Simulation summary

gallium nitride, zinc–manganese complex (Zn_Ga–Mn_Ga), charge -1, spin 2, about Cs symmetry, nucleus: Ga with 4 N at 1.95 Å, 3.2 Å from the atom with the most spin, mean of 2 alike / PBEsol on HSE06 geometries (remark: the isotropic part lacks core polarization) / isotropic ⁶⁹Ga hyperfine coupling a 12.4 MHz / axial ⁶⁹Ga hyperfine coupling b (A∥ = a + 2b) 0.75 MHz